## ordered Sn0.5Si3Ge2.5C (P1), neutral point defect V_Si (site 2 of 6), supercell size: 28 atoms
r²SCAN results
remark: doubtful: a label or description may not fit the structure that was computed
mean outward NN displacement Δr around the defect: 0.064 Å

## AgBGeO4 (I-4)
HLE17 results
remark: doubtful
hole effective mass (harmonic mean over directions): 2.729 m_0

## ZrPd6Zn (P4/mmm), neutral Pd-on-Zn antisite, 32-atom cell
r²SCAN results
N(E) within ~0.4 eV of EF: 0.628 states/eV per atom

## Hf2Zr7(10-10) slab (P-62m), d_slab = 22.4 Å
HSE06 results
N(E) within ~0.2 eV of EF: 0.928 states/eV per atom

## Sr5Si4 (C2/m), (010) surface, 7.2 Å film
HSE06 results
N(E) within ~0.2 eV of EF: 0.441 states/eV per atom

## MnAgIn2Se4 (I-42m), neutral Ag-on-In antisite, 32-atom cell, from the pure elements
LDA results
remark: doubtful: it includes the strain energy of another functional's geometry
formation energy: 0.4 eV

## Rb3LuF6(010) slab (C2/m), d_slab = 6.6 Å
rev-vdW-DF2 results
calculated energy band gap: 4.2 eV

## GdCo2Si2 (I4/mmm), neutral Co-on-Si antisite, 40-atom cell, from the pure elements
r²SCAN results
remark: doubtful
formation energy: 2.7 eV